Simulation summary

compound & space group & case & measured & method & remark & result \\
\hline
yttrium manganese oxide (YMn2O6) & P-31m, #162 & - & - & WC & - & density of states within about 0.2 eV of the Fermi level 0.547 states/eV per atom; spin polarisation near the Fermi level 100 %; largest spin moment on one atom 2.262 μB \\
SrMnCdP & P4/nmm & at the lattice parameters of SrMnZnP & - & DFT (PBEsol) & - & density of states within about 0.2 eV of the Fermi level 0.529 states/eV per atom; spin polarisation near the Fermi level -7.72 %; largest spin moment on one atom 1.386 μB \\
SrAlB2O6 & R-3 & - & - & DFT-LDA & - & density of states within about 0.2 eV of the Fermi level 0.896 states/eV per atom \\
Cu2Ag7 & P-31m & at 12 GPa & - & hybrid DFT (HSE06) & - & density of states within about 0.2 eV of the Fermi level 0.192 states/eV per atom \\
Cu$_2$AsCl & P3m1 & at a pressure of 3 GPa & - & DFT (r2SCAN) & - & density of states within about 0.2 eV of the Fermi level 0.376 states/eV per atom; mean Fermi velocity 4.958 10⁵ m/s \\
Pd$_5$Zn$_3$ & Cmmm & - & - & DFT (r2SCAN) & - & density of states within about 0.2 eV of the Fermi level 0.315 states/eV per atom \\
HfZr$_2$PtAu$_2$Al$_3$ & Amm2 & -4.5% (001) biaxial strain, out-of-plane dimension fixed & - & optB88-vdW & - & density of states within about 0.2 eV of the Fermi level 0.363 states/eV per atom; energy relative to the unstrained cell 88.49 meV/atom; mean in-plane stress, positive in tension -19.09 GPa \\
Zr2Si & P4/nmm & - & - & WC & - & density of states within about 0.2 eV of the Fermi level 0.652 states/eV per atom \\
PtPdCdIn & Pmmm & - & - & optPBE-vdW & - & density of states within about 0.2 eV of the Fermi level 0.411 states/eV per atom \\
ScCrFe$_2$C & P4/mmm & - & - & DFT (PBEsol) & doubtful & density of states within about 0.2 eV of the Fermi level 1.000 states/eV per atom \\
MnZn & P4/mmm & - & Mn0.50Zn0.50 (alloy, β1, CsCl type, Pm-3m): ordered moment 3.4 μB (for Mn, canted, total Mn moment, neutron diffraction) & TPSS & - & density of states within about 0.2 eV of the Fermi level 0.706 states/eV per atom; mean Fermi velocity 3.914 10⁵ m/s; spin polarisation near the Fermi level -46.10 %; largest spin moment on one atom 2.878 μB \\
VMn$_2$Ge & P4/mmm & at the lattice parameters of VMn$_2$Si & - & PBEsol+SOC & - & density of states within about 0.2 eV of the Fermi level 0.736 states/eV per atom; largest spin moment on one atom 0.584 μB; largest orbital moment on one atom, in size 0.009 μB \\
Pd$_2$Se$_3$ & R-3m & at a pressure of 3 GPa & - & HSEsol & - & density of states within about 0.2 eV of the Fermi level 0.421 states/eV per atom \\
rock-salt titanium carbide & - & under uniaxial strain of -1% in the [110] direction & - & TM & - & density of states within about 0.2 eV of the Fermi level 0.143 states/eV per atom; energy relative to the unstrained cell 1.325 meV/atom; uniaxial stress, positive in tension -3.419 GPa \\
La$_2$PdCuO$_6$ & R-3 & - & - & mBEEF & - & density of states within about 0.2 eV of the Fermi level 0.432 states/eV per atom \\
HfNbPtS$_6$ & P3m1 & - & - & DFT-LDA & - & density of states within about 0.2 eV of the Fermi level 0.301 states/eV per atom \\
Hf$_6$CoSe$_2$ & P-62m & +2.4% uniaxial deformation along [1-100], cell otherwise fixed & - & hybrid DFT (HSE06) & - & density of states within about 0.2 eV of the Fermi level 0.407 states/eV per atom; energy relative to the unstrained cell 6.904 meV/atom; uniaxial stress, positive in tension 4.897 GPa \\
SnSe$_3$ & P4/nmm & - & - & DFT-LDA & doubtful & density of states within about 0.2 eV of the Fermi level 0.378 states/eV per atom \\
In$_2$CoSn & F-43m & - & - & HISS & - & density of states within about 0.2 eV of the Fermi level 0.639 states/eV per atom; mean Fermi velocity 6.919 10⁵ m/s \\
W$_2$MoCo$_3$ & Pmm2 & - & - & MS-B86bl & - & density of states within about 0.2 eV of the Fermi level 1.109 states/eV per atom \\
BaZrPd2Sb2 & P-3m1 & +3% biaxial strain in the (0001) plane & - & hybrid DFT (HSE06) & - & density of states within about 0.2 eV of the Fermi level 0.280 states/eV per atom \\
Pd2Si & P-62m & -1% biaxial strain in the (11-20) plane & - & HISS & - & density of states within about 0.2 eV of the Fermi level 0.152 states/eV per atom; energy relative to the unstrained cell 1.501 meV/atom; mean in-plane stress, positive in tension -1.825 GPa \\
Fe$_6$Co & R-3m & at a pressure of 4.5 GPa & - & BEEF-vdW & - & density of states within about 0.2 eV of the Fermi level 0.764 states/eV per atom; spin polarisation near the Fermi level 32.28 %; largest spin moment on one atom 2.464 μB \\
6R-tantalum disulfide & - & - & - & vdW-DF-cx & - & density of states within about 0.2 eV of the Fermi level 0.575 states/eV per atom \\